## Cl_O defect in a-In-Ga-Zn-O with a cation ratio of In:Ga:Zn = 4:1:1, EF = CBM, chemical-potential references ½Cl₂, ½O₂
r²SCAN results
remark: a learned potential made the glass; not checked against measurements; some sites trap no further electrons
σ(E_f) over sites, q = +1: 0.44 eV

## GaN in the flat-layer P6_3/mmc-type hexagonal structure (planarity imposed), 33.3% of cation sites occupied by Sc, Ga₃₂Sc₁₆N₄₈ SQS supercell, one configuration, coherent with wurtzite (0001) at 0% biaxial strain
r²SCAN results
remark: not checked against measurements
total energy relative to the wurtzite-structure film: 324.5 meV per formula unit

## gas-phase reaction MeCpH → cyclo[C(CH2)CH2CHCHCH] + H, MeCpH: 1-methylcyclopentadiene
r2SCAN+rVV10//PBE0-D3(BJ) results
remark: not checked against measurements
molar enthalpy of reaction at 298 K: 313.9 kJ mol⁻¹

## thermal ALD of Rh on Rh(111) from Rh(Me-amd)(CO)2, then chd, doses: 10 Pa for 2 s then 100 Pa for 10 s, with 5 s purges, Me-amd: N,N'-dimethylacetamidinate, chd: 1,3-cyclohexadiene
a mean-field microkinetic model on RPBE//rev-vdW-DF2 (worse than guessing on published processes) results
remark: this model missed its lab check; the model has no sink for the precursor's carbon, so any that stays limits growth; self-limited growth, with solid C favoured; growth that counts as self-limited may still rise with the dose
net Rh GPC at 300 °C: 3.4 atoms/nm²
net Rh GPC at 400 °C: 3.4 atoms/nm²

## the gas-phase reaction AlH2(OMe) → AlH + MeOH
r2SCAN-D4//PBE0-D3(BJ) results
remark: not checked against measurements
one-step enthalpy of the transition state relative to the reactants at 298 K: 279.3 kJ mol⁻¹

## P at the (20-21)[1-210] symmetric tilt grain boundary in hcp Ru, one solute atom per 0.72 nm²
RPBE results
remark: only its sign in r2SCAN was checked against measurements
Rice-Wang embrittlement energy per solute atom, signed negative for embrittlers and positive for cohesion enhancers, solute at its lowest-energy site on either fracture surface: -1.71 eV

## a single Ru adatom on Ag(111), unreacted with the surface
PBEsol results
remark: the same calculation in r2SCAN+rVV10 missed its lab check
energy required to remove the adatom from the surface to vacuum as a free atom: 3.05 eV

## centrosymmetric orthorhombic (Pbcn) HfO₂ with Sc dopants on 12.5% and Nb dopants on 12.5% of the metal sites, no applied stress, one SQS realization with cell contents Hf₂₄Sc₄Nb₄O₆₄
r2SCAN+rVV10 results
remark: not checked against measurements
energy above the polar orthorhombic phase (Pca2_1): 42.0 meV per formula unit

## isolated neutral Cd–W diatomic system, unrestricted formalism, lowest electronic state obtained
scalar-relativistic r2SCAN results
net number of unpaired spins at a separation of 1.6 Å: 4
net number of unpaired spins at a separation of 1.8 Å: 6
net number of unpaired spins at a separation of 2 Å: 6
net number of unpaired spins at a separation of 2.2 Å: 6
net number of unpaired spins at a separation of 2.4 Å: 6
net number of unpaired spins at a separation of 2.6 Å: 6

## TiAlN₂ (space group I4₁/amd)
PBEsol on rescaled r2SCAN geometries results
E_form: -1.5 eV per atom

## InGaZnO₄ (amorphous, low density, 5.53 g/cm³), Zn atom (bonded to 4 O; to 5 O without the defect; 2.49 Å from the defect) at an O vacancy holding two H (charge 0; as two H on metals; the missing O was bonded to 2 In and 2 Zn; nearest metals In at 2.0 Å, Zn at 2.2 Å, In at 2.3 Å, Zn at 2.5 Å and Zn at 3.5 Å)
HSE06 on r2SCAN geometries results
remark: such values missed their lab check; a learned potential made the glass; the sign means little, as η is near 1
nuclear quadrupole coupling constant C_Q of ⁶⁷Zn: 15.8 MHz

## 4H-silicon carbide, Hf_C center, polytype 4H, h site, charge q = +2, relaxed off-site into a configuration resembling Hf_i–V_C, free-carrier scattering omitted, defect density 1e20/cm³, temperature 300 K, relaxation-time approx.
PBEsol (partly with r2SCAN force constants) + T-matrix and Boltzmann transport results
remark: the same calculation in r2SCAN missed its lab check on dopants that give free carriers; the defect's scattering is probably a little low; from a small supercell, whose images affect the defect strongly
phonon frequency f_50 at 50% of the accumulated κph: 2.0 THz
MFP at the 50% point of the phonon thermal conductivity accumulation function: 1100 nm

## gas-phase dissociation SiEt(NMe2) → Si(NMe2) + C2H5
r2SCAN-D4//ωB97X-D3(BJ) results
remark: not checked against measurements
D_0: 2.58 eV

## the gas-phase ion-pair formation e⁻ + AlH2(NEtMe2) → AlH2⁻ + NEtMe2⁺ + e⁻
r2SCAN-D4//ωB97X-D3(BJ) results
remark: not checked against measurements
Eth (thermochemical, 0 K): 7.63 eV

## amorphous SiO₂ with 4.1 OH groups/nm², surface O atom (bonded to Si, and to Al of the adsorbate; 0.3 Å below the adsorbate-free surface's top heavy atom) beside the adsorbed product of the step O-H* + AlCl3 → O-AlCl2* + HCl, adsorbate coverage of 0.69 per nm²
r2SCAN+rVV10 results
remark: one small patch, and a learned potential made the glass; the surface is metastable, as it has a lower form; the product may have lower forms
O–Si bond length: 1.59 Å
r(O_surf–Al_ads): 1.72 Å

## polar orthorhombic (Pca21) Hf₀.₅Zr₀.₅O₂ with Ge on 3.12% of the cation sites, fully relaxed, one Zr₁₆Hf₁₅GeO₆₄ special quasirandom structure (SQS), single-domain, x_1 along the long axis and x_3 along P, with P referenced to fluorite
LDA results
remark: not checked against measurements
elastic constant C11: 393 GPa
elastic constant C22: 399 GPa
elastic constant C33: 389 GPa
elastic constant C23: 137 GPa
elastic constant C13: 126 GPa
elastic constant C12: 158 GPa

## lone Pb atom on free-standing graphene with a six-atom hole made by deleting a single ring, at the saddle point for penetration through the sheet
r2SCAN+rVV10 results
perpendicular distance from the mid-plane of the sheet: 0.00 Å
atoms-in-molecules (AIM) charge on Pb: 0.98 e
atomic moment of lead by Hirshfeld analysis: 0.00 Bohr magnetons
total spin moment of the cell: 0 Bohr magnetons
d_min(Pb–C): 2.35 Å
E_def(sheet): 0.16 eV

## germanium, Siᵢ center, charge state q = 0
r²SCAN results
distance between Si and its nearest Ge neighbour: 2.38 Å
k_stretch(Si–Ge) for the nearest Ge: 7.9 eV/Å²
2nd shortest Si-Ge interatomic distance around Si: 2.47 Å
Si–Ge stretching force constant for the 2nd nearest Ge atom: 4.8 eV/Å²
distance from Si to each of its 3rd to 4th closest Ge neighbors: 2.54 Å
radial force constant per pair for the 3rd to 4th shortest Si–Ge distances: 4.0 eV/Å²

## 2H-molybdenum diselenide, Asᵢ center
r2SCAN+rVV10 with HSE06 band edges results
remark: a lower state may be missing; a further charge may be stable
minimum stable charge state: -1 e

## a-In–Ga–Zn–O with cation ratio In:Ga:Zn = 4:2:3, In atom (bonded to 5 O; 3.40 Å from the defect) at interstitial H (charge -1; as a hydroxyl; nearest metals Ga at 2.2 Å, Zn at 2.2 Å, Ga at 2.5 Å, Zn at 2.6 Å and In at 3.1 Å)
r²SCAN results
remark: not checked against measurements; a learned potential made the glass; metals trap two of the electrons, and in HSE06 such forms are almost never as stable as charge +1; includes a lasting rearrangement of the glass; without the cell's charged background, about 0.2 eV higher per unit of positive charge; with the core hole its sign may differ
ΔEB(In 1s, initial state) with respect to the pristine-film In average: 0.12 eV
In 1s BE shift (initial state only, same atom, defective minus pristine): -0.12 eV

## dissociation of adsorbed Ti(NH)F₄ into adsorbed Ti(NH)F₃ and F on the N/Ti-terminated TiN(100) surface
rev-vdW-DF2 results
remark: this method puts whole depositions too far uphill
reaction energy at infinite separation of the adsorbed species: 0.00 eV

## amorphous Al₂O₃ with 7.2 OH/nm², MoCl5 adsorbed on a full inhibitor layer of butanoic acid (bound by nPrCOOH + OH* → C4H7O2* + H2O; 4.5 per nm²), 1.11 nm² slab cell, gas phase at 10 Pa
transition-state theory on optB88-vdW//r2SCAN+rVV10 results
remark: not checked against measurements; one patch of a glass that a learned potential made; the slab has a lower form; with estimated vibrations
common logarithm of the fraction of sites occupied by the intact molecule at equilibrium at 400 °C, disregarding reactions: -7.9

## the gas-phase dissociative ionization e⁻ + i-C3F7CN → (CF3)2CCN⁺ + F + 2 e⁻, parent molecule: heptafluoroisobutyronitrile
ωB97M-V//ωB97X-D3(BJ) results
Eth (thermochemical, 0 K): 15.10 eV

## one palladium atom on a suspended hexagonal BN single layer containing a double vacancy
RPBE on r2SCAN+rVV10 geometries results
remark: the same calculation in r2SCAN+rVV10 missed its lab check
adsorption energy at the most stable site, relative to the isolated atom (positive = bound): 4.88 eV
ETS − E_free atom for penetration through the sheet: -4.01 eV
energy at the most stable site relative to an adatom on the pristine sheet: -4.40 eV
ETS for penetration vs. adatom on the pristine sheet: -3.53 eV